DFT results

When an ordered monolayer of the phosphonic acid C6H6F9O3P (R-PO(OH)2 → RPO3H* + ½ H2, R = 1H,1H,2H,2H-perfluorohexyl) on bare (111)-oriented aluminum surface (grafting density 2.42 molecules/nm², 1 per simulation cell) is calculated with optB88-vdW on rev-vdW-DF2 geometries (remark: not checked against measurements; noisy by about 0.05 eV), the substrate workfunction (WF) before SAM deposition is 4.21 eV.